| formula | case | method | remark | transition-state energy (relative to the separated reactants) [eV] | activation barrier (from the adsorbed state) [eV] | shift of the transition-state energy by the inhibitor (inhibited less uninhibited surface, each at its best site) [eV] | reaction energy (from the separated reactants to the adsorbed products) [eV] | reaction energy (from the separated reactants to the separated products) [eV] |
|---|---|---|---|---|---|---|---|---|
| amorphous SiO2 surface with an OH density of 4.1 nm⁻² | reaction O-H* + HfCl4 → O-HfCl3* + HCl at a full inhibitor layer of (dimethylamino)trimethylsilane (bound by SiMe3(NMe2) + H* → SiC3H9* + C2H7N; 2.8 per nm²), less one molecule per cell,, cell footprint 1.45 nm² | r2SCAN+rVV10 | not checked against measurements; one patch of a glass that a learned potential made; the slab has a lower form | -0.22 | 0.69 | 0.51 | -0.52 | -0.03 |